Compound	Symmetry	Theory	Mean atomic volume [A^3/atom]
GeBO3	R-3	DFT-HSE06	10